DFT results

single Ru adatom at an A step (with a square microfacet), with Bi in every third site of its edge, of Ru(0001); r2SCAN+rVV10 (remark: the adatom is metastable, as it's lower once it enters or rearranges the surface; functionals disagree on its spin; the slab's magnetism may be an artefact; the added element's arrangement is assumed); adsorption energy difference between the foot of the step and the terrace (step minus terrace, negative if the step is favored): -1.255 eV
tetragonal BaMg2Sn2 [P4/nmm]; DFT (r2SCAN); lattice parameter a: 4.922 Å; c-axis lattice parameter: 24.282 Å
diamond cubic Si [Fd-3m], Rh on Si's site, in its lowest form at each charge; hybrid DFT (HSE06); V_rel (q = +1, E_F = VBM): -3.4 Å^3; relaxation volume in charge state +1 with the Fermi level at the conduction band minimum: -6.2 Å^3; linear strain dependence of the formation energy under in-plane biaxial tension on (001), defect charge +1, Fermi level pinned at the valence band edge: 26 meV/%; linear coefficient of E_f(ε) for uniaxial stress in the [110] direction, ε > 0 in tension, charge state +1, ε_F at the VBM: 12 meV/%
W(110) (clean surface), Ru atom (bonded to 7 C, and to 3 W of the surface) of intact adsorbed (2,4-dimethylpentadienyl)(ethylcyclopentadienyl)ruthenium, adsorption density 0.88 nm⁻²; RPBE ΔSCF on r2SCAN+rVV10 geometries (remark: its lab check passed, but had no case like this; partly dissociated, with a bond stretched by over 18%; its calibration, in a metal, may not carry over; less sure for a transition metal in a compound); Ru 3d5/2 core-level binding energy relative to E_F (calibrated against one experimental peak): 280.05 eV
an O vacancy in amorphous InGaZnO4 of low density (4.75 g/cm³), Fermi level at the conduction band minimum, against ½O2; DFT (r2SCAN) (remark: a learned potential made the glass; not checked against measurements); spread (σ) between samples of the lowest formation energy plus long-range migration barrier, charge +2: 0.19 eV
exchange reaction Rh(CH2CHCH2)3(g) + AlCl3(g) → Rh(CH2CHCH2)2Cl(g) + Al(CH2CHCH2)Cl2(g); transition-state theory with Eckart tunneling on PBE0-D3(BJ)//ωB97X-D3(BJ) (remark: not checked against measurements; in ωB97M-V at 300 °C it's limited by the products' separation, so only an upper bound; overstated, as the saddle lies below the reactants); log₁₀ of the rate coefficient in cm³ molecule⁻¹ s⁻¹ at 100 °C in the high-pressure limit: -19.6; log₁₀ of the rate coefficient in cm³ molecule⁻¹ s⁻¹ at 200 °C in the high-pressure limit: -17.1; log₁₀ of the rate coefficient in cm³ molecule⁻¹ s⁻¹ at 300 °C in the high-pressure limit: -15.4; log₁₀ of the rate coefficient in cm³ molecule⁻¹ s⁻¹ at 400 °C in the high-pressure limit: -14.2
non-crystalline In–Ga–Zn oxide with [In]:[Ga]:[Zn] = 2:1:1, Ga atom (bonded to 4 O; 3.86 Å from the defect) at an O vacancy (charge 0; the missing O was bonded to 1 In, 1 Ga and 1 Zn; nearest metals Zn at 1.5 Å, Ga at 1.7 Å, In at 2.1 Å, Ga at 2.9 Å and Zn at 3.5 Å); DFT (r2SCAN) (remark: not checked against measurements; a learned potential made the glass; with the core hole its sign may differ); initial-state gallium 1s core-electron binding energy minus its mean value in the film without defects: 0.11 eV; initial-state Ga 1s core-level shift (CLS) from the same atom's binding energy in the pristine structure: -0.11 eV
bulk InF3 crystal [R-3c], etch reaction InF3(s) + 2 HNMe2(g) → InF(NMe2)2(g) + 2 HF(g); ωB97M-V//r2SCAN+rVV10 (remark: only r2SCAN+rVV10 has a lab check's verdict); ΔE_rxn per atom removed (overall reaction): 4.46 eV
magnesium- and zirconium-codoped wurtzite AlN, with 8.33% and 8.33% of cation sites occupied, respectively, (0001) film, -1% biaxial strain, one Al40Mg4Zr4N48 SQS, single-domain; DFT (LDA) (remark: the same calculation in r2SCAN+rVV10 missed its lab check); effective piezoelectric coefficient d33,f of a clamped film along the film normal: 5.85 pm/V
Al2O3/Al0.25Ga0.75N(0001), Al atom (bonded to 2 O at 1.80 to 1.87 Å and 2 N at 1.88 to 1.90 Å; 1.9 Å from the defect's centre; 0.8 Å into the Al0.25Ga0.75N from the interface at the Ga face (0001) of Al0.25Ga0.75N) at an N vacancy (charge +1; 1.5 Å into the Al0.25Ga0.75N from the interface at the Ga face (0001) of Al0.25Ga0.75N) in a stack; r2SCAN ΔSCF on HSE06 geometries (remark: atoms' shifts narrowly missed their lab check; one small model of the interface; the glass has partly ordered; includes a wider rearrangement of the stack; atoms move off their sites; the frozen core made Al's shifts 12% off in test molecules); Al 2p XPS peak shift towards higher binding energy from the mean peak position inside defect-free Al0.25Ga0.75N: 0.92 eV
hcp Ti bicrystal boundary of symmetric tilt type, GB plane (10-12), tilt axis [1-210]; LAK + Landauer transport (remark: the same calculation in r2SCAN missed its lab check); resistance–area product (RA): 0.952 fΩ m²; average electron reflection coefficient: 37.5 %; Landauer conductance per unit cross-sectional area: 0.3938 ×10¹⁵ S/m²
beta-silicon nitride, Sb-on-N substitution, N site, CN = 3 (Si), d_avg = 1.74 Å, M = 1 μB (q = -1), 0 μB (q = -2), metastable at q = -2; DFT (r2SCAN) (remark: it has rearranged away from the named sites; one charge is never the lowest (negative U); from an extrapolated curve; such barriers missed their lab check, and real ones can be far lower); classical barrier for hole capture at charge state -2 (configuration-coordinate diagram): 1.13 eV
monoclinic HfO2 [P21/c], interstitial N, charge +2, spin 1/2, about C1 symmetry, nucleus: Hf with 7 O at 2.06 to 2.27 Å and 1 N at 2.40 Å, 2.4 Å from the atom with the most spin; DD-PBE0 on HSE06 geometries (remark: the isotropic part lacks core polarization); isotropic component of the ¹⁷⁷Hf hyperfine tensor: -7.95 MHz; dipolar ¹⁷⁷Hf hyperfine coupling constant T (A∥ = a_iso + 2T): -0.66 MHz
reaction cyclo[C(CH2CH3)CH2CH2CH2CH2]* → cyclo[C(CH2CH3)CH2CH2CH2CH]* + H* on Si-terminated NiSi2(111); optB88-vdW//rev-vdW-DF2 (remark: not checked against measurements); energy change of the surface reaction, each species adsorbed on its own: 0.31 eV
bare wurtzite ZnO(10-10), ordered monolayer of the phosphonic acid C7H9O3P (R-PO(OH)2 → RPO3H* + H*, R = benzyl, H* on a surface anion), surface density 2.98 molecules per nm², 1 in each cell; rev-vdW-DF2; average number of bonds anchoring the adsorbate to the surface: 2 per molecule; average adsorbate–substrate bond length d(O–Zn): 1.96 Å
hydroxylated monoclinic ZrO2(-111) with 4.5 bridging OH nm⁻², reaction [C5H7O2]* + MoO2Cl2 → Cl* + [C5H7O2]MoO2Cl* at a full inhibitor layer of acetylacetone (enol) (bound by Hacac + OH* → C5H7O2* + H2O; 3.0 per nm²), less one molecule per cell,, cell footprint 1.33 nm², gas pressure set to 10 Pa; transition-state theory on optB88-vdW//r2SCAN+rVV10 (remark: not checked against measurements; the reference layer relaxed to a lower form; with estimated vibrations); log10 of the rate constant from the adsorbed state in s⁻¹ at 400 °C: 4.7
oxygen substituting for selenium in a free-standing black-phosphorus-like puckered GeSe monolayer; hybrid DFT (HSE06) (remark: the defect holds the carrier little better than the perfect sheet does; one charge is never the lowest in HSE06 (negative U); such values missed their lab check); (0/-) thermodynamic transition level above the valence band edge: 1.91 eV; (0/-) thermodynamic transition level below the conduction band edge: 0.00 eV; absolute (0/-1) transition level (vacuum level = 0): -3.21 eV
(110) face of germanium capped with chlorine atoms, reaction SiH2(g) + Cl* → SiH2Cl* (insertion in a surface bond) at a surface Ge atom, 1.36 nm² surface cell; ωB97M-V//r2SCAN+rVV10 (remark: not checked against measurements; a structure isn't fully relaxed; includes the strain of a crowded layer); energy change on going from the separated reactants to the product: -3.22 eV
TiC [Fm-3m], Zn on C's site, rich limits set by the pure elements or spontaneous vacancies, ignoring other compounds; RPBE on r2SCAN geometries (remark: not checked against measurements); Zn impurity formation energy in the Ti-rich limit, referenced to bulk Zn: 2.80 eV; Zn impurity formation energy in the C-rich limit, referenced to bulk Zn: 3.30 eV
the gas-phase reaction NiHF → Ni + HF; transition-state theory on r2SCAN-D4//PBE0-D3(BJ) (remark: not checked against measurements); log10 of the HPL rate constant k∞ in s⁻¹ at 200 °C: -5.9; log10 of the HPL rate constant k∞ in s⁻¹ at 300 °C: -2.5; log10 of the HPL rate constant k∞ in s⁻¹ at 400 °C: -0.1
gas-phase ion-pair formation e⁻ + SiMe2(OiPr) → SiMe(OiPr)⁺ + CH3⁻ + e⁻; CCSD(T)//ωB97X-D3(BJ) (remark: not checked against measurements); thermodynamic threshold (T = 0 K): 9.91 eV
the gas-phase reaction InMe2(dmp) → InMe(dmp) + Me, dmp: 3-dimethylaminopropyl; PBE0-D3(BJ) (remark: not checked against measurements); bond dissociation energy at 298 K (as an enthalpy): 266.3 kJ mol⁻¹; reaction entropy ΔS_r (298 K, 1 bar): 155 J/(mol K)
clean (110)-oriented RuAl surface, C atom (bonded to O and 2 C, and to Ru of the surface; one of 2 alike) of intact adsorbed hexafluoroacetylacetone (enol), adsorption density 1.00 nm⁻²; r2SCAN ΔSCF on r2SCAN+rVV10 geometries (remark: its lab check passed, but had no case like this); C 1s core-level binding energy relative to E_F (calibrated against one experimental peak): 285.76 eV
polar o-ZrO2 with 6.25% of the cations replaced by Co and 3.12% of the O sites left vacant as compensation, fully relaxed, one Zr30Co2O62 SQS, lowest unconstrained polarization switching pathway found for 32 f.u.; DFT (LDA) (remark: not checked against measurements; its saddle is one of uniform reversal); polarisation switching barrier: 16.4 meV per formula unit